Within r2SCAN+rVV10, the reaction La-O + H2O → La-OH + H-O of one molecule with one La-O bond in non-crystalline La2O3 (site: 2.35 Å La–O bond (typical), attacked La CN 6 (O), leaving O with 4 La neighbours at 92°, 100° and 159° to the bond, empty glass before the molecule comes) (remark: a learned potential made the glass) is found to have a partial charge of the attacked lanthanum from Bader analysis of 2.06 e and an AIM charge on the departing oxygen atom of -1.38 e.
Within r2SCAN+rVV10, the reaction La-O + HCl → La-Cl + H-O of one molecule with one La-O bond in non-crystalline La2Si2O7 (at one La–O bond of 2.41 Å, chosen for a low-energy transition state, attacked La 7-coordinate in O, leaving O bonded to 1 Si and 2 La at 97° and 121° to the bond, post-reaction structure) (remark: a learned potential made the glass; other bonds change too; the molecule falls apart with no barrier; the attacked bond doesn't fully break) is found to have a partial charge of the attacked lanthanum from Bader analysis of 2.23 e, an AIM charge on the departing oxygen atom of -1.48 e, a QTAIM charge of the molecule's Cl atom of -0.75 e and a q_Bader(transferred H) of 0.63 e.